DFT results

When OsTiLaO6 (space group C2/m) (element: Ti) is calculated with r²SCAN, the field gradient Vzz at Ti is -1.07 10²¹ V/m², the asymmetry η of the gradient at Ti is 0.22, the quadrupole coupling of ⁴⁹Ti is 6.42 MHz and the frequency of ⁴⁹Ti's highest NQR line is 1.37 MHz.